Calculated properties

crystal, system, functional, remark, isotropic ¹⁷O hyperfine constant a_iso [MHz], principal value of A(¹⁷O) with the smallest magnitude [MHz], principal value of A(¹⁷O) with the second-largest magnitude [MHz], ¹⁷O HFC tensor principal value of greatest magnitude [MHz]
amorphous InGaZnO4, "O atom (neighbours Ga at 1.98 Å (which has 5 O), Zn at 2.01 Å (3 O), In at 2.23 Å (6 O), In at 2.23 Å (6 O); 3.23 Å from the defect) at an O vacancy (charge +1; the missing O was bonded to 1 Ga and 3 Zn; nearest metals Zn at 1.8 Å, Zn at 1.9 Å, Zn at 2.6 Å, Ga at 3.0 Å and In at 3.4 Å)", HSE06 on r2SCAN geometries, not checked against measurements; a learned potential made the glass; this form is never the stable one in HSE06, -20.4, -13.6, -14.0, -33.4
amorphous Ga2O3, "O atom (neighbours Ga at 1.84 Å (which has 3 O), Ga at 1.91 Å (5 O), Ga at 1.92 Å (4 O); 2.51 Å from the defect) at an O vacancy (charge +1; the missing O was bonded to 3 Ga; nearest metals Ga at 1.7 Å, Ga at 1.9 Å, Ga at 2.1 Å, Ga at 3.0 Å and Ga at 3.5 Å)", HSE06 on r2SCAN geometries, not checked against measurements; a learned potential made the glass; this form is never the stable one in HSE06, -60.7, -51.2, -51.7, -79.2
amorphous phase of In-Ga-Zn-O with 2:3:1 cation stoichiometry, "O atom (neighbours Ga at 1.81 Å (which has 4 O), Ga at 1.84 Å (4 O), In at 2.45 Å (5 O); 2.97 Å from the defect) at an O vacancy (charge +1; the missing O was bonded to 2 In and 2 Ga; nearest metals In at 2.0 Å, In at 2.4 Å, Ga at 2.4 Å, Ga at 2.7 Å and Zn at 3.1 Å)", HSE06 on r2SCAN geometries, not checked against measurements; a learned potential made the glass; it may ionize in a larger cell; this form is never the stable one in HSE06, -53.5, -45.7, -46.1, -68.8
amorphous phase of In-Ga-Zn-O with 1:3:2 cation stoichiometry, "O atom (neighbours Ga at 1.83 Å (which has 4 O), Ga at 1.88 Å (3 O), Ga at 1.90 Å (4 O); 3.08 Å from the defect) at an O vacancy holding one H (charge 0; as H on metal; the missing O was bonded to 3 Ga; nearest metals Ga at 1.9 Å, Ga at 1.9 Å, Ga at 2.0 Å, Ga at 3.3 Å and Ga at 3.3 Å)", r2SCAN meta-GGA, not checked against measurements; a learned potential made the glass; it may ionize in a larger cell; this form is never the stable one in HSE06, -83.0, -74.0, -75.0, -99.0
amorphous phase of In-Ga-Zn-O with 1:1:2 cation stoichiometry, "O atom (neighbours Zn at 1.98 Å (which has 4 O), Zn at 2.00 Å (4 O), In at 2.17 Å (6 O), In at 2.22 Å (6 O); 4.87 Å from the defect) at interstitial H (charge 0; as H on metal; nearest metals Zn at 1.7 Å, Zn at 2.0 Å, Ga at 2.6 Å, Ga at 3.3 Å and In at 3.3 Å)", r2SCAN meta-GGA, a learned potential made the glass; the structure isn't a minimum in HSE06; this form is never the stable one in HSE06, -10.8, -0.2, -0.4, -31.9
amorphous indium gallium oxide with an atomic In:Ga ratio of 1:1, "O atom (neighbours Ga at 1.94 Å (which has 3 O), Ga at 2.08 Å (5 O), In at 2.24 Å (6 O), In at 2.26 Å (6 O); 2.79 Å from the defect) at an O vacancy holding two H (charge +1; as H2; the missing O was bonded to 1 In and 2 Ga; nearest metals Ga at 1.8 Å, In at 2.1 Å, Ga at 3.0 Å, Ga at 3.0 Å and Ga at 3.2 Å)", HSE06 on r2SCAN geometries, not checked against measurements; a learned potential made the glass; it may ionize in a larger cell; this form is never the stable one in HSE06, -45.9, -38.9, -39.3, -59.7
amorphous gallium zinc oxide with an atomic Ga:Zn ratio of 1:2, "O atom (neighbours Zn at 1.89 Å (which has 3 O), Zn at 2.00 Å (4 O), Zn at 2.05 Å (5 O), Zn at 2.08 Å (5 O); 2.73 Å from the defect) at an O vacancy (charge +1; the missing O was bonded to 1 Ga and 3 Zn; nearest metals Zn at 1.6 Å, Zn at 1.9 Å, Zn at 2.2 Å, Ga at 3.2 Å and Zn at 3.2 Å)", HSE06 on r2SCAN geometries, not checked against measurements; a learned potential made the glass; this form is never the stable one in HSE06, -60.9, -47.4, -47.7, -87.4
amorphous gallium zinc oxide with an atomic Ga:Zn ratio of 2:1, "O atom (neighbours Ga at 1.85 Å (which has 4 O), Zn at 1.91 Å (4 O), Ga at 1.92 Å (5 O); 2.63 Å from the defect) at an O vacancy (charge +1; the missing O was bonded to 3 Ga; nearest metals Ga at 1.9 Å, Ga at 2.1 Å, Ga at 2.4 Å, Ga at 2.8 Å and Zn at 3.1 Å)", r2SCAN meta-GGA, not checked against measurements; a learned potential made the glass; this form is never the stable one in HSE06, -41.7, -28.8, -29.2, -67.2
amorphous In-Ga-Zn oxide (In:Ga:Zn = 1:4:1), "O atom (neighbours Ga at 1.87 Å (which has 4 O), Ga at 1.90 Å (3 O), In at 2.17 Å (6 O); 3.35 Å from the defect) at an O vacancy holding one H (charge 0; as H on metal; the missing O was bonded to 2 Ga and 1 Zn; nearest metals Ga at 1.7 Å, Ga at 2.0 Å, Zn at 2.2 Å, Ga at 3.3 Å and Ga at 3.3 Å)", HSE06 on r2SCAN geometries, not checked against measurements; a learned potential made the glass; it may ionize in a larger cell; this form is never the stable one in HSE06, -101, -88.0, -89.0, -128
amorphous indium zinc oxide with an atomic In:Zn ratio of 2:1, "O atom (neighbours In at 2.09 Å (which has 5 O), In at 2.16 Å (4 O), In at 2.19 Å (5 O), In at 2.24 Å (6 O); 3.03 Å from the defect) at an O vacancy (charge +1; the missing O was bonded to 1 In and 2 Zn; nearest metals Zn at 1.8 Å, In at 2.1 Å, Zn at 2.5 Å, In at 3.5 Å and In at 3.5 Å)", r2SCAN meta-GGA, not checked against measurements; a learned potential made the glass; this form is never the stable one in HSE06, -42.3, -25.9, -26.0, -75.0
amorphous gallium zinc oxide with an atomic Ga:Zn ratio of 1:5, "O atom (neighbours Zn at 1.89 Å (which has 3 O), Zn at 1.99 Å (3 O), Zn at 1.99 Å (4 O), Zn at 2.05 Å (4 O); 2.97 Å from the defect) at an O vacancy (charge +1; the missing O was bonded to 5 Zn; nearest metals Zn at 2.2 Å, Zn at 2.2 Å, Zn at 2.3 Å, Zn at 2.4 Å and Zn at 2.7 Å)", r2SCAN meta-GGA, not checked against measurements; a learned potential made the glass; it may ionize in a larger cell; this form is never the stable one in HSE06, -76.0, -67.0, -67.0, -95.0
amorphous phase of In-Ga-Zn-O with 2:1:2 cation stoichiometry, "O atom (neighbours Zn at 1.93 Å (which has 3 O), In at 2.04 Å (5 O), In at 2.09 Å (5 O); 3.02 Å from the defect) at an O vacancy (charge +1; the missing O was bonded to 1 In and 3 Zn; nearest metals Zn at 1.5 Å, Zn at 2.1 Å, In at 2.5 Å, Zn at 3.5 Å and Ga at 3.6 Å)", HSE06 on r2SCAN geometries, not checked against measurements; a learned potential made the glass; it may ionize in a larger cell; this form is never the stable one in HSE06, -31.4, -24.3, -24.8, -45.1
amorphous indium zinc oxide with an atomic In:Zn ratio of 1:2, "O atom (neighbours Zn at 1.98 Å (which has 4 O), Zn at 2.01 Å (4 O), In at 2.15 Å (5 O), In at 2.33 Å (4 O); 3.18 Å from the defect) at an O vacancy (charge +1; the missing O was bonded to 1 In and 3 Zn; nearest metals Zn at 1.9 Å, Zn at 2.5 Å, In at 2.5 Å, Zn at 2.7 Å and Zn at 3.0 Å)", HSE06 on r2SCAN geometries, not checked against measurements; a learned potential made the glass; this form is never the stable one in HSE06, -89.0, -70.0, -70.0, -126
amorphous phase of In-Ga-Zn-O with 3:2:1 cation stoichiometry, "O atom (neighbours Ga at 1.80 Å (which has 4 O), Ga at 1.84 Å (3 O), Zn at 1.97 Å (4 O); 3.05 Å from the defect) at an O vacancy (charge +1; the missing O was bonded to 1 In, 1 Ga and 1 Zn; nearest metals Ga at 1.9 Å, Zn at 2.5 Å, In at 2.6 Å, In at 3.1 Å and Ga at 3.4 Å)", HSE06 on r2SCAN geometries, not checked against measurements; a learned potential made the glass; it may ionize in a larger cell; this form is never the stable one in HSE06, -44.8, -36.3, -36.8, -61.2
amorphous In-Zn oxide (In:Zn = 1:1), "O atom (neighbours Zn at 1.92 Å (which has 4 O), Zn at 1.97 Å (4 O), In at 2.09 Å (5 O), Zn at 2.19 Å (5 O); 2.55 Å from the defect) at interstitial H (charge 0; as H on metal; nearest metals Zn at 1.7 Å, Zn at 1.8 Å, In at 2.4 Å, Zn at 3.2 Å and In at 3.3 Å)", HSE06 on r2SCAN geometries, a learned potential made the glass; the structure isn't a minimum in HSE06; this form is never the stable one in HSE06, -16.7, 10.6, 11.3, -72.0
amorphous In-Ga-Zn oxide (In:Ga:Zn = 2:1:3), "O atom (neighbours Zn at 2.05 Å (which has 5 O), Zn at 2.08 Å (4 O), In at 2.16 Å (5 O), In at 2.16 Å (5 O); 3.47 Å from the defect) at an O vacancy (charge +1; the missing O was bonded to 2 In and 2 Zn; nearest metals In at 1.8 Å, Zn at 1.8 Å, Zn at 2.4 Å, In at 2.4 Å and Zn at 3.7 Å)", LAK on r2SCAN geometries, not checked against measurements; a learned potential made the glass; it may ionize in a larger cell; this form is never the stable one in HSE06, -43.3, -34.0, -34.2, -61.8
amorphous indium gallium oxide with an atomic In:Ga ratio of 3:1, "O atom (neighbours In at 2.06 Å (which has 6 O), In at 2.07 Å (6 O), In at 2.14 Å (4 O); 3.14 Å from the defect) at an O vacancy holding one H (charge 0; as H on metal; the missing O was bonded to 2 In and 1 Ga; nearest metals In at 2.0 Å, In at 2.1 Å, In at 3.4 Å, In at 3.5 Å and In at 3.7 Å)", r2SCAN meta-GGA, not checked against measurements; a learned potential made the glass; this form is never the stable one in HSE06, -58.6, -43.3, -43.3, -89.2
amorphous In-Ga-Zn oxide (In:Ga:Zn = 1:3:6), "O atom (neighbours Ga at 1.83 Å (which has 4 O), Zn at 1.96 Å (5 O), In at 2.07 Å (6 O); 2.33 Å from the defect) at an O vacancy (charge +1; the missing O was bonded to 2 Ga and 1 Zn; nearest metals Ga at 1.5 Å, Ga at 1.6 Å, Zn at 3.0 Å, Zn at 3.1 Å and Zn at 3.5 Å)", r2SCAN meta-GGA, not checked against measurements; a learned potential made the glass; this form is never the stable one in HSE06, -48.8, -38.5, -38.8, -69.2
amorphous In-Ga-Zn oxide (In:Ga:Zn = 1:2:1), "O atom (neighbours Ga at 1.87 Å (which has 4 O), Ga at 1.93 Å (3 O), Zn at 1.96 Å (4 O), In at 2.64 Å (5 O); 2.91 Å from the defect) at an O vacancy (charge +1; the missing O was bonded to 1 In and 2 Ga; nearest metals Ga at 1.8 Å, Ga at 2.3 Å, In at 3.3 Å, In at 3.3 Å and Ga at 3.5 Å)", HSE06 on r2SCAN geometries, not checked against measurements; a learned potential made the glass; this form is never the stable one in HSE06, -80.0, -69.0, -69.0, -101
amorphous gallium zinc oxide with an atomic Ga:Zn ratio of 1:1, "O atom (neighbours Ga at 1.86 Å (which has 4 O), Ga at 1.87 Å (4 O), Zn at 2.01 Å (4 O); 2.56 Å from the defect) at interstitial H (charge 0; as H on metal; nearest metals Zn at 1.7 Å, Zn at 2.0 Å, Ga at 3.0 Å, Ga at 3.1 Å and Ga at 3.1 Å)", LAK on r2SCAN geometries, a learned potential made the glass; this form is never the stable one in HSE06, -55.7, -40.2, -40.2, -86.8
amorphous phase of In-Ga-Zn-O with 4:1:1 cation stoichiometry, "O atom (neighbours In at 2.07 Å (which has 5 O), In at 2.08 Å (5 O), In at 2.14 Å (6 O); 2.42 Å from the defect) at an O vacancy (charge +1; the missing O was bonded to 3 In and 1 Zn; nearest metals In at 2.0 Å, In at 2.3 Å, Zn at 2.4 Å, In at 2.4 Å and Zn at 3.2 Å)", r2SCAN meta-GGA, not checked against measurements; a learned potential made the glass; it may ionize in a larger cell; this form is never the stable one in HSE06, -49.9, -42.5, -42.9, -64.3
amorphous indium gallium oxide with an atomic In:Ga ratio of 1:5, "O atom (neighbours Ga at 1.86 Å (which has 3 O), In at 2.10 Å (6 O), In at 2.18 Å (5 O); 3.17 Å from the defect) at an O vacancy holding one H (charge 0; as H on metal; the missing O was bonded to 1 In and 2 Ga; nearest metals Ga at 1.8 Å, Ga at 2.0 Å, In at 2.1 Å, Ga at 3.6 Å and Ga at 3.6 Å)", LAK on r2SCAN geometries, not checked against measurements; a learned potential made the glass; it may ionize in a larger cell; this form is never the stable one in HSE06, -69.4, -55.1, -55.4, -97.7
amorphous phase of In-Ga-Zn-O with 5:1:6 cation stoichiometry, "O atom (neighbours Zn at 2.05 Å (which has 4 O), In at 2.09 Å (5 O), In at 2.19 Å (4 O); 2.15 Å from the defect) at an O vacancy (charge +1; the missing O was bonded to 4 In; nearest metals In at 1.7 Å, In at 2.2 Å, In at 2.3 Å, In at 2.4 Å and Zn at 3.7 Å)", LAK on r2SCAN geometries, not checked against measurements; a learned potential made the glass; it may ionize in a larger cell; this form is never the stable one in HSE06, -86.0, -76.0, -76.0, -106
amorphous In-Ga-Zn oxide (In:Ga:Zn = 3:1:1), "O atom (neighbours Zn at 2.01 Å (which has 4 O), In at 2.15 Å (5 O), Zn at 2.22 Å (4 O), In at 2.22 Å (4 O); 3.47 Å from the defect) at an O vacancy (charge +1; the missing O was bonded to 4 In; nearest metals In at 2.1 Å, In at 2.2 Å, In at 2.5 Å, In at 2.6 Å and In at 3.6 Å)", LAK on r2SCAN geometries, not checked against measurements; a learned potential made the glass; the structure isn't a minimum in HSE06; this form is never the stable one in HSE06, -82.0, -65.0, -65.0, -115
amorphous gallium zinc oxide with an atomic Ga:Zn ratio of 5:1, "O atom (neighbours Ga at 1.84 Å (which has 4 O), Ga at 1.85 Å (3 O), Zn at 2.08 Å (4 O); 2.9 Å from the defect) at an O vacancy (charge +1; the missing O was bonded to 2 Ga and 1 Zn; nearest metals Ga at 1.9 Å, Ga at 2.0 Å, Zn at 2.5 Å, Ga at 3.0 Å and Ga at 3.2 Å)", HSE06 on r2SCAN geometries, not checked against measurements; a learned potential made the glass; this form is never the stable one in HSE06, -81.0, -61.0, -62.0, -120
amorphous In-Ga-Zn oxide (In:Ga:Zn = 3:1:2), "O atom (neighbours Ga at 1.86 Å (which has 4 O), Zn at 1.87 Å (4 O), In at 2.16 Å (5 O); 3.18 Å from the defect) at an O vacancy (charge +1; the missing O was bonded to 1 In and 2 Zn; nearest metals In at 2.0 Å, Zn at 2.1 Å, Zn at 2.2 Å, In at 3.3 Å and Ga at 3.5 Å)", HSE06 on r2SCAN geometries, not checked against measurements; a learned potential made the glass; this form is never the stable one in HSE06, -45.2, -30.0, -30.0, -75.5
amorphous phase of In-Ga-Zn-O with 10:1:1 cation stoichiometry, "O atom (neighbours Zn at 2.10 Å (which has 5 O), In at 2.10 Å (5 O), In at 2.20 Å (5 O), In at 2.27 Å (6 O); 2.49 Å from the defect) at interstitial H (charge 0; as H on metal; nearest metals Zn at 1.8 Å, In at 2.4 Å, Ga at 2.7 Å, In at 3.0 Å and Ga at 3.1 Å)", LAK on r2SCAN geometries, a learned potential made the glass; this form is never the stable one in HSE06, -18.4, -6.5, -6.8, -42.0
amorphous indium zinc oxide with an atomic In:Zn ratio of 5:1, "O atom (neighbours Zn at 2.02 Å (which has 4 O), In at 2.21 Å (6 O), In at 2.22 Å (6 O), In at 2.22 Å (6 O); 2.7 Å from the defect) at an O vacancy holding two H (charge +1; as two H on metals; the missing O was bonded to 3 In; nearest metals In at 2.1 Å, In at 2.1 Å, In at 2.2 Å, Zn at 3.3 Å and Zn at 3.4 Å)", HSE06 on r2SCAN geometries, a learned potential made the glass; the structure isn't a minimum in HSE06; this form is never the stable one in HSE06, -22.6, -8.3, -8.7, -50.8
amorphous indium zinc oxide with an atomic In:Zn ratio of 1:5, "O atom (neighbours Zn at 1.97 Å (which has 4 O), Zn at 1.97 Å (4 O), Zn at 1.98 Å (4 O), Zn at 2.02 Å (4 O); 2.38 Å from the defect) at interstitial H (charge 0; as H on metal; nearest metals Zn at 1.7 Å, Zn at 1.7 Å, Zn at 2.6 Å, Zn at 2.8 Å and Zn at 2.9 Å)", HSE06 on r2SCAN geometries, a learned potential made the glass; this form is never the stable one in HSE06, -45.5, -23.7, -23.9, -88.9